Crystal	Space group	System	Functional	Remark	Result
KHV2O6	R3	-	B3LYP	-	theoretical E<sub>gap</sub> 3.9 eV
BiCrS<sub>2</sub>Br<sub>2</sub>	Pmm2, orthorhombic	[010] axis strained uniaxially by +3.6%	rev-vdW-DF2	-	atomic volume 27 Å3/atom
CaZn<sub>2</sub>P<sub>2</sub>	P-3m1, trigonal	+2% (0001) biaxial strain, out-of-plane dimension fixed	GGA-PBEsol	-	hole effective mass (harmonic mean over directions) 0.253 m_e; elastic strain energy 8.389 meV/atom; mean in-plane stress σ<sub>∥</sub> (positive = tensile) 3.652 GPa
GeNbCSn	Pmm2, orthorhombic	-	PET-OMat-S (machine-learned potential)	doubtful: it relaxed to a cell whose proportions differ from the given one's by over 8%	G<sub>H</sub> 13.58 GPa; Hill-averaged Young's modulus 38.54 GPa; Hill-averaged Poisson ratio 0.419; polycrystalline longitudinal elastic wave velocity v<sub>l</sub> 4.001 km s⁻¹; v<sub>t</sub> (polycrystal) 1.496 km s⁻¹; Debye characteristic temperature from elastic data 185.4 K
manganese metasilicate (MnSiO<sub>3</sub>)	C2/c, monoclinic	-	PBE+U	-	lattice constant a 10.23 Å; unit cell dimension b 9.271 Å; c lattice constant 5.460 Å; interaxial angle β in the conventional cell 110.7 degrees
HfZrTi2S8	Amm2	-	GGA-PBE	-	mass per unit volume 4.403 g/cm³; mean nearest-neighbor separation 2.479 Å; lattice constant a 4.361 Å; unit cell dimension b 8.532 Å; c lattice constant 12.61 Å; mean bond length between the S site and its 2 nearest neighbours 2.485 Å
CuAu-ordered Ga<sub>0.5</sub>Al<sub>0.5</sub>N	-	-	SevenNet-l3i5+D3(BJ) (machine-learned potential)	-	enthalpy of formation -1.1 eV atom⁻¹
CoAu2Cu	C2/m	+4.5% shear strain between [100] and [010]	GGA-PBEsol	-	net magnetic moment μ 0.4 Bohr magnetons per atom
technetium mononitride (TcN)	P6<sub>3</sub>/mmc, hexagonal	-	GGA-PBEsol	-	DOS within ~0.2 eV of E<sub>F</sub> 0.590 states/eV per atom; mean Fermi speed 5.815 10⁵ m/s
Sn<sub>2</sub>Si<sub>5</sub>Ge<sub>7</sub>	Imm2, orthorhombic	Imm2 atomic arrangement with 43% mixed pairs	LDA	-	theoretical E<sub>gap</sub> 0.2 eV
GdCuPbSe<sub>3</sub>	Pnma, orthorhombic	-	PBE+U	-	largest local magnetic moment (spin contribution) 6.870 μB
Pb<sub>2</sub>HfSnO<sub>6</sub>	Pmm2, orthorhombic	+3.6% (001) biaxial strain, out-of-plane dimension fixed	GGA-PBEsol	-	elastic strain energy 34.61 meV/atom; mean in-plane stress σ<sub>∥</sub> (positive = tensile) 10.45 GPa